## Na<sub>2</sub>SbScTe<sub>4</sub> in P2/m, #10
DFT (PBEsol) results
bulk modulus K: 33 GPa

## C<sub>6</sub>H<sub>9</sub>FO<sub>4</sub> in P2<sub>1</sub>2<sub>1</sub>2<sub>1</sub>, #19
GW (G₀W₀@r²SCAN) results
calculated E<sub>gap</sub>: 8.01 eV

## ErISe in Pmmn, #59
rVV10 results
remark: not the ground state
maximum first-shell bond length around iodine: 3.052 angstrom

## MoS<sub>7</sub>TeW<sub>3</sub> in P3m1, #156
r2SCAN meta-GGA results
harmonic average of the effective mass of holes over crystal directions: 1.171 m_0

## Ba4BiI5 in Immm
PET-OMAD-S (machine-learned potential) results
shear modulus (VRH average): 8.32 GPa
Hill Young's modulus E<sub>H</sub>: 21.27 GPa
Hill-averaged Poisson ratio: 0.278
longitudinal wave velocity of the polycrystalline aggregate: 2.358 km s⁻¹
polycrystalline shear wave velocity: 1.307 km s⁻¹
Debye temperature Θ<sub>D</sub> from the average sound velocity: 119.7 K

## S<sub>2</sub>SeTeZr<sub>2</sub> in Pmc2<sub>1</sub>, #26
vdW-DF-C09 results
remark: doubtful: it includes the strain energy of another functional's geometry
formation energy: -1.48 eV atom⁻¹

## Cs<sub>2</sub>La<sub>2</sub>Se<sub>3</sub>Te in P3m1, #156, under biaxial strain of +2% in the (11-20) plane
evGW0@r²SCAN results
calculated minimum direct band gap: 3.380 eV

## pyrochlore Lu2V2O7 in Fd-3m, at 2 GPa
DFT (PBEsol) results
V/N: 10.8 A^3/atom

## As<sub>4</sub>Lu<sub>3</sub>Zr in Cmmm, #65
r2SCAN meta-GGA results
remark: without LO-TO splitting
highest phonon wavenumber at q = 0 (without LO–TO splitting): 214 cm-1

## Br<sub>2</sub>ClNa<sub>3</sub> in P-3m1, #164
r2SCAN meta-GGA results
elastic stiffness coefficient c<sub>13</sub>: 16.05 GPa
elastic stiffness coefficient c<sub>33</sub>: 39.25 GPa
elastic stiffness coefficient c<sub>44</sub>: 17.32 GPa
Hill-averaged Poisson ratio: 0.247
longitudinal wave velocity of the polycrystalline aggregate: 3.835 km s⁻¹
polycrystalline shear wave velocity: 2.223 km s⁻¹

## B<sub>3</sub>CsS<sub>5</sub> in P1, #1, [100] axis strained uniaxially by -1.5%
HSE06 hybrid DFT results
cell length a: 5.406 angstrom
lattice parameter b: 6.071 angstrom
c-axis lattice parameter: 7.200 angstrom
crystal density: 2.503 g/cm3
average distance from each atom to its closest neighbor: 2.005 angstrom
minimum distance from Cs to its nearest neighbors: 3.558 angstrom

## W4TeS7 in R3m
GFN1-xTB (tight binding) results
remark: doubtful: it relaxed to a cell whose proportions differ from the given one's by over 8%
minimum optical phonon frequency ω<sub>min</sub> at the Γ point (imaginary modes negative): 102.0 cm-1